Calculated properties

Q: What does r²SCAN give for a Ga atom (bonded to 4 O; 2.47 Å from the defect) at an O vacancy holding one H (charge +1; as H on metal; the missing O was bonded to 2 In and 2 Ga; nearest metals Ga at 1.8 Å, Ga at 2.6 Å, In at 2.7 Å, Ga at 3.5 Å and Ga at 3.5 Å) in amorphous InGaO_x (In/Ga = 2/1) (remark: not checked against measurements; a learned potential made the glass; includes a lasting rearrangement of the glass; without the cell's charged background, about 0.2 eV higher per unit of positive charge; with the core hole its sign may differ)?
A: The Ga 1s binding energy shift in the initial-state approximation, relative to the Ga mean in the pristine film is 0.43 eV and the initial-state chemical shift of the Ga 1s XPS binding energy from the same atom's defect-free value is 0.14 eV.

Q: What does r²SCAN give for a Ga atom (bonded to 4 O; 3.75 Å from the defect) at interstitial H (charge -1; as a hydroxyl; nearest metals Zn at 2.3 Å, Zn at 2.4 Å, Zn at 2.6 Å, Ga at 2.8 Å and Ga at 3.5 Å) in In-Ga-Zn oxide (amorphous, 1:2:1 metal atomic ratio) (remark: not checked against measurements; a learned potential made the glass; metals trap two of the electrons, and in HSE06 such forms are almost never as stable as charge +1; includes a lasting rearrangement of the glass; without the cell's charged background, about 0.2 eV higher per unit of positive charge; with the core hole its sign may differ)?
A: The Ga 1s binding energy shift in the initial-state approximation, relative to the Ga mean in the pristine film is 0.80 eV and the initial-state chemical shift of the Ga 1s XPS binding energy from the same atom's defect-free value is 0.28 eV.

Task: estimate the r²SCAN result for a Ga atom (bonded to 5 O; 2.52 Å from the defect) at interstitial H (charge -1; as a hydroxyl; nearest metals Ga at 2.2 Å, Zn at 2.5 Å, Ga at 2.5 Å, Ga at 2.7 Å and Ga at 3.1 Å) in amorphous GaZnO_x (Ga/Zn = 5/1) (remark: not checked against measurements; a learned potential made the glass; metals trap two of the electrons; includes a lasting rearrangement of the glass; without the cell's charged background, about 0.2 eV higher per unit of positive charge; with the core hole its sign may differ).
Answer: Ga 1s binding energy shift in the initial-state approximation, relative to the Ga mean in the pristine film -0.23 eV and initial-state chemical shift of the Ga 1s XPS binding energy from the same atom's defect-free value -0.03 eV

Q: What does r²SCAN give for a Ga atom (bonded to 4 O; 3.35 Å from the defect) at interstitial H (charge +1; as a hydroxyl; nearest metals Ga at 2.5 Å, Ga at 2.6 Å, Ga at 2.7 Å, Zn at 2.9 Å and Ga at 2.9 Å) in amorphous GaZnO_x (Ga/Zn = 2/1) (remark: not checked against measurements; a learned potential made the glass; includes a lasting rearrangement of the glass; without the cell's charged background, about 0.2 eV higher per unit of positive charge; with the core hole its sign may differ)?
A: The Ga 1s binding energy shift in the initial-state approximation, relative to the Ga mean in the pristine film is 0.11 eV and the initial-state chemical shift of the Ga 1s XPS binding energy from the same atom's defect-free value is 0.16 eV.

Task: estimate the r²SCAN result for a Ga atom (bonded to 4 O; 3.34 Å from the defect) at interstitial H (charge +1; as a hydroxyl; nearest metals Zn at 2.4 Å, Zn at 2.5 Å, Zn at 2.6 Å, Zn at 3.2 Å and Zn at 3.2 Å) in amorphous GaZnO_x (Ga/Zn = 1/2) (remark: not checked against measurements; a learned potential made the glass; without the cell's charged background, about 0.2 eV higher per unit of positive charge; with the core hole its sign may differ).
Answer: Ga 1s binding energy shift in the initial-state approximation, relative to the Ga mean in the pristine film 0.04 eV and initial-state chemical shift of the Ga 1s XPS binding energy from the same atom's defect-free value 0.09 eV

Q: What does r²SCAN give for a Ga atom (bonded to 4 O; 3.02 Å from the defect) at interstitial H (charge +1; as a hydroxyl; nearest metals Ga at 2.3 Å, Ga at 2.4 Å, In at 2.8 Å, Ga at 3.0 Å and Ga at 3.0 Å) in amorphous InGaO_x (In/Ga = 1/2) (remark: not checked against measurements; a learned potential made the glass; without the cell's charged background, about 0.2 eV higher per unit of positive charge; with the core hole its sign may differ)?
A: The Ga 1s binding energy shift in the initial-state approximation, relative to the Ga mean in the pristine film is 0.12 eV and the initial-state chemical shift of the Ga 1s XPS binding energy from the same atom's defect-free value is 0.11 eV.

Q: What does r²SCAN give for a Ga atom (bonded to 4 O; 2.57 Å from the defect) at two interstitial H from a split H2 (charge 0; as one H on metal and a hydroxyl; the metals nearest to either H are Zn at 1.7 Å, Zn at 1.7 Å, Zn at 2.3 Å, Ga at 2.4 Å and Ga at 2.6 Å) in amorphous InGaZnO4 of low density (5.53 g/cm³) (remark: not checked against measurements; a learned potential made the glass; with the core hole its sign may differ)?
A: The Ga 1s binding energy shift in the initial-state approximation, relative to the Ga mean in the pristine film is 0.10 eV and the initial-state chemical shift of the Ga 1s XPS binding energy from the same atom's defect-free value is 0.15 eV.

Task: estimate the r²SCAN result for a Ga atom (bonded to 5 O; 3.33 Å from the defect) at interstitial H (charge -1; as H on metal; nearest metals In at 1.8 Å, In at 2.2 Å, In at 2.5 Å, Ga at 3.0 Å and Ga at 3.2 Å) in amorphous InGaO_x (In/Ga = 1/1) (remark: not checked against measurements; a learned potential made the glass; usually not the lowest form at this charge; without the cell's charged background, about 0.2 eV higher per unit of positive charge; with the core hole its sign may differ).
Answer: Ga 1s binding energy shift in the initial-state approximation, relative to the Ga mean in the pristine film -0.07 eV and initial-state chemical shift of the Ga 1s XPS binding energy from the same atom's defect-free value -0.05 eV

Task: estimate the r²SCAN result for a Ga atom (bonded to 4 O; 3.69 Å from the defect) at an O vacancy (charge 0; the missing O was bonded to 3 Ga; nearest metals Ga at 1.5 Å, Ga at 1.6 Å, Ga at 2.3 Å, In at 3.5 Å and Ga at 3.7 Å) in amorphous InGaO_x (In/Ga = 1/5) (remark: not checked against measurements; a learned potential made the glass; with the core hole its sign may differ).
Answer: Ga 1s binding energy shift in the initial-state approximation, relative to the Ga mean in the pristine film 0.41 eV and initial-state chemical shift of the Ga 1s XPS binding energy from the same atom's defect-free value 0.01 eV

Q: What does r²SCAN give for a Ga atom (bonded to 4 O; 3.09 Å from the defect) at an O vacancy with one H 4.0 Å away (charge -1; as H on metal; the missing O was bonded to 2 Ga and 2 Zn; the metals nearest to the vacant site are Ga at 1.3 Å, Zn at 1.8 Å, Zn at 2.1 Å, Zn at 3.2 Å and Zn at 3.4 Å) in amorphous Ga-Zn oxide (Ga:Zn = 1:1) (remark: not checked against measurements; a learned potential made the glass; metals trap two of the electrons; without the cell's charged background, about 0.2 eV higher per unit of positive charge; with the core hole its sign may differ)?
A: The Ga 1s binding energy shift in the initial-state approximation, relative to the Ga mean in the pristine film is -0.22 eV and the initial-state chemical shift of the Ga 1s XPS binding energy from the same atom's defect-free value is -0.31 eV.

Task: estimate the r²SCAN result for a Ga atom (bonded to 4 O; 3.74 Å from the defect) at an O vacancy holding one H (charge -1; as H on metal; the missing O was bonded to 1 In and 3 Ga; nearest metals Ga at 1.8 Å, Ga at 2.0 Å, In at 2.5 Å, Ga at 2.5 Å and Ga at 3.1 Å) in amorphous In-Ga-Zn oxide (In:Ga:Zn = 1:4:1) (remark: not checked against measurements; a learned potential made the glass; metals trap two of the electrons, and in HSE06 such forms are almost never as stable as charge +1; without the cell's charged background, about 0.2 eV higher per unit of positive charge; with the core hole its sign may differ).
Answer: Ga 1s binding energy shift in the initial-state approximation, relative to the Ga mean in the pristine film -0.10 eV and initial-state chemical shift of the Ga 1s XPS binding energy from the same atom's defect-free value -0.04 eV

Task: estimate the r²SCAN result for a Ga atom (bonded to 4 O; 3.59 Å from the defect) at interstitial H (charge -1; as a hydroxyl; nearest metals Ga at 2.3 Å, Zn at 2.5 Å, Zn at 3.0 Å, In at 3.2 Å and Zn at 3.4 Å) in amorphous In-Ga-Zn oxide (In:Ga:Zn = 1:3:2) (remark: not checked against measurements; a learned potential made the glass; metals trap two of the electrons, and in HSE06 such forms are almost never as stable as charge +1; without the cell's charged background, about 0.2 eV higher per unit of positive charge; with the core hole its sign may differ).
Answer: Ga 1s binding energy shift in the initial-state approximation, relative to the Ga mean in the pristine film -0.41 eV and initial-state chemical shift of the Ga 1s XPS binding energy from the same atom's defect-free value -0.07 eV

Q: What does r²SCAN give for a Ga atom (neighbours O at 1.82, 1.89 and 1.91 Å; H at 1.57 Å; nearest metal In at 2.96 Å; 1.57 Å from the defect) at an O vacancy holding one H (charge -1; as H on metal; the missing O was bonded to 2 In, 1 Ga and 1 Zn; nearest metals In at 2.1 Å, Zn at 2.1 Å, Ga at 2.3 Å, In at 2.9 Å and Ga at 3.4 Å) in In-Ga-Zn oxide (amorphous, 2:3:1 metal atomic ratio) (remark: not checked against measurements; a learned potential made the glass; it may ionize in a larger cell; metals trap two of the electrons, and in HSE06 such forms are almost never as stable as charge +1; without the cell's charged background, about 0.2 eV higher per unit of positive charge; with the core hole its sign may differ)?
A: The Ga 1s binding energy shift in the initial-state approximation, relative to the Ga mean in the pristine film is -0.21 eV and the initial-state chemical shift of the Ga 1s XPS binding energy from the same atom's defect-free value is 0.29 eV.

Task: estimate the r²SCAN result for a Ga atom (bonded to 4 O; 3.68 Å from the defect) at an O vacancy (charge +2; the missing O was bonded to 1 In, 1 Ga and 2 Zn; nearest metals Zn at 2.2 Å, Ga at 2.3 Å, Zn at 2.4 Å, In at 2.6 Å and Zn at 3.4 Å) in In-Ga-Zn oxide (amorphous, 2:1:3 metal atomic ratio) (remark: not checked against measurements; a learned potential made the glass; without the cell's charged background, about 0.2 eV higher per unit of positive charge; with the core hole its sign may differ).
Answer: Ga 1s binding energy shift in the initial-state approximation, relative to the Ga mean in the pristine film 0.15 eV and initial-state chemical shift of the Ga 1s XPS binding energy from the same atom's defect-free value 0.47 eV

Q: What does r²SCAN give for a Ga atom (bonded to 4 O; 3.09 Å from the defect) at interstitial H (charge -1; as H on metal; nearest metals Zn at 1.6 Å, Ga at 1.7 Å, Ga at 3.1 Å, Zn at 3.2 Å and Zn at 3.4 Å) in amorphous Ga-Zn oxide (Ga:Zn = 1:5) (remark: not checked against measurements; a learned potential made the glass; usually not the lowest form at this charge; without the cell's charged background, about 0.2 eV higher per unit of positive charge; with the core hole its sign may differ)?
A: The Ga 1s binding energy shift in the initial-state approximation, relative to the Ga mean in the pristine film is 0.03 eV and the initial-state chemical shift of the Ga 1s XPS binding energy from the same atom's defect-free value is -0.18 eV.

Q: What does r²SCAN give for a Ga atom (bonded to 4 O; 3.71 Å from the defect) at an O vacancy holding one H (charge -1; as H on metal; the missing O was bonded to 3 Ga; nearest metals Ga at 1.7 Å, Ga at 1.9 Å, Ga at 2.1 Å, Ga at 3.1 Å and Ga at 3.3 Å) in Ga2O3 in the amorphous phase (remark: not checked against measurements; a learned potential made the glass; metals trap two of the electrons; includes a lasting rearrangement of the glass; without the cell's charged background, about 0.2 eV higher per unit of positive charge; with the core hole its sign may differ)?
A: The Ga 1s binding energy shift in the initial-state approximation, relative to the Ga mean in the pristine film is 0.35 eV and the initial-state chemical shift of the Ga 1s XPS binding energy from the same atom's defect-free value is 0.13 eV.